transition-state theory with Eckart tunneling on ωB97M-V//ωB97X-D3(BJ) gives the silylation channel of the gas-phase SiH2Cl2 + SiH4 reaction leading to SiH3SiH2Cl + HCl (remark: not checked against measurements) a log10 of the high-pressure-limit rate constant (cm³ molecule⁻¹ s⁻¹) at 100 °C of -46.3, a log10 of the high-pressure-limit rate constant (cm³ molecule⁻¹ s⁻¹) at 200 °C of -39.2, a log10 of the high-pressure-limit rate constant (cm³ molecule⁻¹ s⁻¹) at 300 °C of -34.4 and a log10 of the high-pressure-limit rate constant (cm³ molecule⁻¹ s⁻¹) at 400 °C of -31.1.
transition-state theory with Eckart tunneling on ωB97M-V//ωB97X-D3(BJ) gives the gas-phase proton-transfer reaction BBr3 + CH3OH → BBr2OCH3 + HBr (remark: this method missed its lab check on rates) a log10 of the high-pressure-limit rate constant (cm³ molecule⁻¹ s⁻¹) at 100 °C of -15.3, a log10 of the high-pressure-limit rate constant (cm³ molecule⁻¹ s⁻¹) at 200 °C of -15.1, a log10 of the high-pressure-limit rate constant (cm³ molecule⁻¹ s⁻¹) at 300 °C of -14.9 and a log10 of the high-pressure-limit rate constant (cm³ molecule⁻¹ s⁻¹) at 400 °C of -14.7.
transition-state theory with Eckart tunneling on ωB97M-V//ωB97X-D3(BJ) predicts that the gas-phase silylation Ga(CH3)3 + SiH4 → Ga(SiH3)(CH3)2 + CH4 (remark: not checked against measurements) has a log10 of the high-pressure-limit rate constant (cm³ molecule⁻¹ s⁻¹) at 100 °C of -33.7, a log10 of the high-pressure-limit rate constant (cm³ molecule⁻¹ s⁻¹) at 200 °C of -29.3, a log10 of the high-pressure-limit rate constant (cm³ molecule⁻¹ s⁻¹) at 300 °C of -26.4 and a log10 of the high-pressure-limit rate constant (cm³ molecule⁻¹ s⁻¹) at 400 °C of -24.3.
transition-state theory with Eckart tunneling on ωB97M-V//ωB97X-D3(BJ) predicts that the gas-phase reaction Mo(MeCp)(CO)2(NO) + Si(OH)4 → Mo(OSi(OH)3)(CO)2(NO) + MeCpH (second reactant: a molecular model of a silanol, in a model with no Si-H; surface modeled: silica; MeCpH: 1-methylcyclopentadiene) (remark: not checked against measurements; another of the model's groups binds in the highest saddle, which may lie too low; part of the path wasn't followed, so the barrier may be higher) has a log10 of the high-pressure-limit rate constant (cm³ molecule⁻¹ s⁻¹) at 100 °C of -32.1, a log10 of the high-pressure-limit rate constant (cm³ molecule⁻¹ s⁻¹) at 200 °C of -28.8, a log10 of the high-pressure-limit rate constant (cm³ molecule⁻¹ s⁻¹) at 300 °C of -26.6 and a log10 of the high-pressure-limit rate constant (cm³ molecule⁻¹ s⁻¹) at 400 °C of -25.0.
transition-state theory with Eckart tunneling on PW6B95-D3(BJ)//ωB97X-D3(BJ) predicts that the addition reaction MoO2I2 + H2 → Mo(OH)2I2 in the gas phase (remark: not checked against measurements; needs a change of spin, so may be far slower; may be far slower at low pressure; a path in another spin may be far faster) has a log10 k_HPL (singlet pathway, T = 100 °C, k in cm³/molecule/s) of -40.0, a log10 k_HPL (singlet pathway, T = 200 °C, k in cm³/molecule/s) of -35.3, a log10 k_HPL (singlet pathway, T = 300 °C, k in cm³/molecule/s) of -31.6 and a log10 k_HPL (singlet pathway, T = 400 °C, k in cm³/molecule/s) of -28.8.
transition-state theory with Eckart tunneling on PW6B95-D3(BJ)//ωB97X-D3(BJ) gives the gas-phase reaction HF + Si(CH3)(OSiH3)3 → CH4 + SiF(OSiH3)3 (second reactant: a molecular model of a methyl; surface modeled: a low-k organosilicate) (remark: not checked against measurements) a log10 of the high-pressure-limit rate constant (cm³ molecule⁻¹ s⁻¹) at 100 °C of -33.4, a log10 of the high-pressure-limit rate constant (cm³ molecule⁻¹ s⁻¹) at 200 °C of -29.2, a log10 of the high-pressure-limit rate constant (cm³ molecule⁻¹ s⁻¹) at 300 °C of -26.4 and a log10 of the high-pressure-limit rate constant (cm³ molecule⁻¹ s⁻¹) at 400 °C of -24.4.
transition-state theory with Eckart tunneling on PBE0-D3(BJ)//ωB97X-D3(BJ) predicts that the gas-phase oxidative addition Ir(acac)(CO)2 + CH4 → IrH(acac)(CH3)(CO)2 (acac: acetylacetonate) (remark: the same calculation in ωB97M-V missed its lab check on rates; may be far slower at low pressure) has a log10 of the high-pressure-limit rate constant (cm³ molecule⁻¹ s⁻¹) at 100 °C of -35.2, a log10 of the high-pressure-limit rate constant (cm³ molecule⁻¹ s⁻¹) at 200 °C of -30.4, a log10 of the high-pressure-limit rate constant (cm³ molecule⁻¹ s⁻¹) at 300 °C of -27.2 and a log10 of the high-pressure-limit rate constant (cm³ molecule⁻¹ s⁻¹) at 400 °C of -24.9.
transition-state theory with Eckart tunneling on ωB97M-V//ωB97X-D3(BJ) gives the gas-phase ligand exchange Al(CH3CH(CH3)O)(CH3)2 + SiH3N(CH3)2 → Al(CH3CH(CH3)O)(N(CH3)2)(CH3) + SiH3CH3 (remark: not checked against measurements) a log10 of the high-pressure-limit rate constant (cm³ molecule⁻¹ s⁻¹) at 100 °C of -20.0, a log10 of the high-pressure-limit rate constant (cm³ molecule⁻¹ s⁻¹) at 200 °C of -19.5, a log10 of the high-pressure-limit rate constant (cm³ molecule⁻¹ s⁻¹) at 300 °C of -19.1 and a log10 of the high-pressure-limit rate constant (cm³ molecule⁻¹ s⁻¹) at 400 °C of -18.9.
transition-state theory with Eckart tunneling on PW6B95-D3(BJ)//ωB97X-D3(BJ) gives the gas-phase protolysis CoCp(CO)2 + N2H4 → Co(NH2NH)(CO)2 + CpH (remark: the same calculation in ωB97M-V missed its lab check on rates) a log10 of the high-pressure-limit rate constant (cm³ molecule⁻¹ s⁻¹) at 100 °C of -36.1, a log10 of the high-pressure-limit rate constant (cm³ molecule⁻¹ s⁻¹) at 200 °C of -31.6, a log10 of the high-pressure-limit rate constant (cm³ molecule⁻¹ s⁻¹) at 300 °C of -28.7 and a log10 of the high-pressure-limit rate constant (cm³ molecule⁻¹ s⁻¹) at 400 °C of -26.6.
transition-state theory with Eckart tunneling on r2SCAN-D4//ωB97X-D3(BJ) predicts that the gas-phase reaction Mo(cyclo[CH2CHCHCHCHCHCH])(CO)2 + SiH3NHSiH3 → MoH(cyclo[CH2CHCHCHCHCHCH])(N(SiH3)2)(CO)2 (second reactant: a molecular model of an imide bridge; surface modeled: silicon nitride) (remark: not checked against measurements) has a log10 of the high-pressure-limit rate constant (cm³ molecule⁻¹ s⁻¹) at 100 °C of -14.5, a log10 of the high-pressure-limit rate constant (cm³ molecule⁻¹ s⁻¹) at 200 °C of -14.8, a log10 of the high-pressure-limit rate constant (cm³ molecule⁻¹ s⁻¹) at 300 °C of -15.0 and a log10 of the high-pressure-limit rate constant (cm³ molecule⁻¹ s⁻¹) at 400 °C of -15.1.
transition-state theory with Eckart tunneling on ωB97M-V//ωB97X-D3(BJ) gives the gas-phase reaction Si(CH3)2(N(CH3)2)2 + cyclo[NHSiH2NHSiH2] → Si(CH3)2(N(CH3)2)(cyclo[NSiH2NHSiH2]) + HN(CH3)2 (second reactant: a molecular model of a silazane ring of two Si; surface modeled: silicon nitride) (remark: not checked against measurements; a structure keeps a stray imaginary mode) a log10 of the high-pressure-limit rate constant (cm³ molecule⁻¹ s⁻¹) at 100 °C of -32.2, a log10 of the high-pressure-limit rate constant (cm³ molecule⁻¹ s⁻¹) at 200 °C of -28.8, a log10 of the high-pressure-limit rate constant (cm³ molecule⁻¹ s⁻¹) at 300 °C of -26.6 and a log10 of the high-pressure-limit rate constant (cm³ molecule⁻¹ s⁻¹) at 400 °C of -25.0.
transition-state theory with Eckart tunneling on PW6B95-D3(BJ)//ωB97X-D3(BJ) predicts that the gas-phase abstraction Ru(dmbd)(CO)3 + CH3 → Ru(CH3C(CH2)C(CH2)CH2)(CO)3 + CH4 (dmbd: 2,3-dimethylbutadiene) (remark: not checked against measurements) has a log10 of the high-pressure-limit rate constant (cm³ molecule⁻¹ s⁻¹) at 100 °C of -17.3, a log10 of the high-pressure-limit rate constant (cm³ molecule⁻¹ s⁻¹) at 200 °C of -16.6, a log10 of the high-pressure-limit rate constant (cm³ molecule⁻¹ s⁻¹) at 300 °C of -16.1 and a log10 of the high-pressure-limit rate constant (cm³ molecule⁻¹ s⁻¹) at 400 °C of -15.6.